Q: What does HSE06 give for a phosphorus-on-carbon substitution in rhombohedral Cr2C (space group #166) (14.3% P)?
A: The density of states within about 0.4 eV of the Fermi level is 0.531 states/eV per atom.

Task: estimate the PBEsol result for an indium-on-cobalt substitution in B2 CoFe (space group #221) (1 in 16).
Answer: density of states within about 0.4 eV of the Fermi level 0.917 states/eV per atom, spin polarisation near the Fermi level -64.02 %, net spin moment of the cell 68.76 μB and largest spin moment on one atom 2.710 μB

Task: estimate the HSE06 result for a neutral bismuth antisite on the magnesium site (site 1 of 3) in orthorhombic Mg5Y6Bi (space group #71) (24-atom cell).
Answer: density of states within about 0.4 eV of the Fermi level 0.545 states/eV per atom

Task: estimate the HSE06 result for a neutral tantalum antisite on the zirconium site in cubic ZrTa2 (space group #227) (24-atom cell).
Answer: density of states within about 0.4 eV of the Fermi level 1.611 states/eV per atom

Q: What does HSE06 give for a silicon-on-indium substitution in trigonal Hf4In2BN (space group #164) (1 in 8)?
A: The density of states within about 0.4 eV of the Fermi level is 0.291 states/eV per atom.

Q: What does r2SCAN+SOC give for a hafnium-on-zirconium substitution in cubic K2ZrTaO6 (space group #225) (1 in 4)?
A: The density of states within about 0.4 eV of the Fermi level is 0.481 states/eV per atom.

Task: estimate the HSE06 result for Ag11AuSn4 (space group Pmmm) (middle pair).
Answer: density of states within about 0.4 eV of the Fermi level 0.250 states/eV per atom

Task: estimate the HSE12 result for Pt substituting for Cu in Sc3Cu3SiGe2 (space group P31m) (1 in 9).
Answer: density of states within about 0.4 eV of the Fermi level 0.162 states/eV per atom